DFT results

At the r2SCAN level, Ca2O6SrW (P2_1) shows a density of 5.56 g/cm³, an energy above competing phases of 13 meV/atom and a cohesive energy of 6.15 eV/atom.

At the r2SCAN level, Ir6La5Ni24Rh2 (P6/mmm) shows a volume of 14.2 Å³/atom.

At the r²SCAN+U level, FeLiO5P (C2/m) shows a density of 3.23 g/cm³ and an energy above competing phases of 142 meV/atom.

According to r²SCAN+rVV10, CClNPbS (Pnma) has an energy of formation of -0.41 eV/atom.

According to r²SCAN with spin-orbit coupling, BiNaPbTe3 (Cm) has a band gap with spin-orbit coupling in r2SCAN of 0.22 eV.

At the r2SCAN level, Eu5Nb4O20Sb (I4_1/a) shows a density of 6.75 g/cm³, an energy above competing phases of 15 meV/atom and a cohesive energy of 6.18 eV/atom.

At the r2SCAN level, CsIn5S8 (C2/m) shows a volume of 24.4 Å³/atom.

According to r²SCAN+rVV10, BeBiCl5 (P-1) has a volume of 24.8 Å³/atom.

According to r2SCAN, Co4Fe2GaSi (R-3m) has a volume of 11.2 Å³/atom.

At the PBE level, BrIIn2 (P4/mmm) shows an energy of formation of -0.56 eV/atom.

According to r2SCAN, Ag2S4ScV (C2/m) has an energy of formation of -1.09 eV/atom.

At the PBE level, Co3La (R-3m) shows a net moment of 0.00 μB/atom.

At the a test of r²SCAN+rVV10's magnetic order (no splitting calculated) level, Br3CuK (P2_1/c) shows a mean altermagnetic splitting in HSE06 of 0.000 eV.

At the PBE linear response level, CoGeIrMn (F-43m) (transition: Curie) shows a Curie-Weiss temperature by linear response of 807 K, a magnon bandwidth by linear response of 518 meV and a spin-wave stiffness by linear response of 634 meV Å².

At the r2SCAN level, LiAg2VS4 (P-42m) shows a volume of 26.3 Å³/atom.

According to r2SCAN, half-Heusler IrSnTi has a largest atomic moment of 0.60 μB, a magnetisation of 0.19 T and a size of the spin polarisation at Fermi level of 71 %.

According to r²SCAN+rVV10, BeBrF (Cmc21) has a calculated excess of a free layer's least direct gap over its band gap of 0.29 eV, a depth of a free layer's highest filled level below the vacuum's of 7.87 eV, a step in the vacuum level across a free layer of 0.00 eV, a calculated excess of a free layer's band gap over the crystal's of 0.24 eV and a net moment of a free layer of 0 μB per nm².

According to PBE, Al8BaCo (Fm-3m) has a density of 3.36 g/cm³, an energy above competing phases of 98 meV/atom, a cohesive energy of 3.65 eV/atom and a states at Fermi level of 0.22 per eV per atom.

At the PBE level, F6InLi3 (R3) shows a calculated band gap of 5.34 eV.

According to r²SCAN+rVV10, AgNbRb2Se4 (Fddd) has an energy of formation of -1.08 eV/atom.

At the HSE06 level, Na2SiO3 (disodium metasilicate) (C2/m) shows a calculated least direct gap of 6.70 eV.

At the r2SCAN level, Br6NbTe2 (P-1) shows an energy of formation of -0.73 eV/atom.

According to DD-RSH-CAM with spin-orbit coupling, Na5LiSb2 (P-6m2) has a calculated band gap of 1.30 eV.

At the r2SCAN level, AgO3Ra2 (C2/m) shows a net moment of 0.00 μB/atom.